When Al replacing Ga (Al_{Ga}) in ZrAuGa2 in P4/mmm, No. 123 (substitution level 1/16) is calculated with HSE06, the near-Fermi-level density of states (DOS, window half-width ≈ 0.4 eV) is 0.318 states/eV per atom.
We ran r2SCAN+D3(BJ) on a neutral Cl-on-Pb antisite (Cl_{Pb}) in La2PbCl2 in P-3m1, No. 164 (30-atom supercell) (remark: doubtful: the moment doesn't fit the electron count, so bands are partly filled on this k-mesh) and found that its net μ_spin per cell is 1.188 μ_B and its maximum atom-resolved spin moment is 0.091 μ_B.
When HfZrO4 in Pmn21 is calculated with r2SCAN, the volumetric mass density is 9.283 g/cm^3, the average nearest-neighbour interatomic distance is 2.137 Å, the lattice parameter a is 3.325 Å, the b is 5.549 Å, the unit-cell parameter c is 6.471 Å and the average distance between Hf and its 9 nearest neighbours is 2.263 Å.
When the (010) surface of Ag2CuAl2 in Imm2 (5.6 Å film) is calculated with r2SCAN+SOC, the WF is 4.22 eV.
We ran r2SCAN on Cr substituting for Ni (4-fold site) in Ni3S4 in I41/amd (1 in 12) and found that its lattice parameter a is 6.643 Å, its unit-cell parameter c is 9.426 Å, its avg. dopant–NN distance (4 neighbors) is 2.131 Å and its change in cell volume per atom is 0.591 %.
When Ni replacing Cu (Ni_{Cu}) in CoCuSn4 in P4/mmm, No. 123 (substitution level 1/4) is calculated with HSE06, the near-Fermi-level density of states (DOS, window half-width ≈ 0.4 eV) is 0.332 states/eV per atom.
We ran r2SCAN on Y2TiMnGa2B in Cm, No. 8 and found that its magnetic moment per atom is 0.42 μB/atom.
When As replacing Se (As_{Se}) in ZnGa2Se4 in P-42m, No. 111 (substitution level 1/16) is calculated with evGW0@r2SCAN, the calculated largest gap near EF is 1.199 eV and the calculated highest occupied to lowest unoccupied eigenvalue gap is 1.199 eV. Experiment gives undoped ZnGa2Se4 (phase not stated) a band gap of 2.2 eV (298 K, approximate; structure uncertain).
We ran rVV10 on 3R-NbSe2 in R3m and found that its near-Fermi-level density of states (DOS, window half-width ≈ 0.4 eV) is 0.754 states/eV per atom.
When the (10-10) surface of MgCu2 in P63/mmc (4.3 Å film) is calculated with r2SCAN, the average nearest-neighbour interatomic distance is 2.542 Å, the film thickness (nucleus to nucleus) is 2.824 Å and the minimum distance between any two atoms is 2.374 Å.
We ran N12-SX on Zn2AlNO2(1 0 0) in Cmc21, No. 36 (14.2 Å thick) and found that its ionization potential (IP) is 6.28 eV.
When In replacing Hf (In_{Hf}) (site 2 of 2) in Ba4Hf3S10 in I4/mmm, No. 139 (substitution level 1/6) is calculated with r2SCAN, the substitution energy is 4.83 eV.
When a neutral Cd-on-Te antisite (site 3 of 3) in Cd4SeTe3 in Pc (32-atom cell, from the pure elements) is calculated with LDA (remark: doubtful: it includes the strain energy of another functional's geometry), the formation energy E_f is 2.64 eV.
When Na replacing Zr (Na_{Zr}) in ZrPd3Ge2 in Pmc21, No. 26 (substitution level 1/4) is calculated with PBEsol, the substitution energy is 1.68 eV.
When Ta5Cu(1 1 0) in C2/m, No. 12 (6.4 Å thick) is calculated with r2SCAN+SOC, the calculated band gap is 0.00 eV.
We ran r2SCAN on Mg2ZnGa9 in P4/mmm, No. 123 and found that its lattice parameter a is 4.117 Å and its unit-cell parameter c is 12.36 Å.
When Co4LiZnGe2 in P4/mmm, No. 123 is calculated with HSE06, the near-Fermi-level density of states (DOS, window half-width ≈ 0.4 eV) is 0.193 states/eV per atom.
When a neutral Ba-on-Ir antisite (Ba_{Ir}) in BaIr2Ga9 in P6/mmm, No. 191 (pure-element reservoirs, 24-atom supercell) is calculated with vdW-DF (remark: doubtful: it includes the strain energy of another functional's geometry), the formation energy E_f is 9.93 eV.
When Co replacing Pt (Co_{Pt}) in TaPt in P4/nmm, No. 129 (substitution level 1/16) is calculated with r2SCAN, the lattice parameter a is 3.332 Å, the unit-cell parameter c is 5.966 Å, the avg. dopant–NN distance (14 neighbors) is 2.927 Å and the change in cell volume per atom is -0.852 %.
When Cs2AgAuTe2(11-20) in P-6m2, No. 187 (9.5 Å thick) is calculated with TASK, the calculated smallest valence-to-conduction band gap at the same k-point is 2.852 eV.
When ordered AgInTe0.5S1.5 in C2, No. 5 is calculated with PET-MAD-S 1.6 (machine-learned potential), the K0 is 49 GPa.
We ran r2SCAN+rVV10 on ordered Ba0.5Sr0.5MgAg in Fmm2, No. 42 (remark: doubtful: it includes the strain energy of another functional's geometry) and found that its alloy formation enthalpy from the I4/mmm parent compounds BaMgAg and SrMgAg is 0.749 meV per atom.
When the (010) surface of TiAl5 in C2/m (8.5 Å film) is calculated with rev-vdW-DF2 (remark: doubtful: it includes the strain energy of another functional's geometry), the surface formation energy is 1.00 J m-2.
When a neutral vacancy on the Au sublattice (V_{Au}) (site 1 of 2) in Pd12Au3Bi in P4/mmm, No. 123 (pure-element reservoirs, 32-atom supercell) is calculated with PBEsol, the formation energy E_f is 1.84 eV.